Calculated properties

compound	symmetry	system	functional	density of states within about 0.4 eV of the Fermi level [states/eV per atom]
Ti3Zr2C2N3	No. 12	-	TASK	0.302
Zr2TaC2N	No. 156	boron substitutional on carbon (next to 3 Ta and 3 Zr), substituted fraction x = 1/8	optB88-vdW	0.266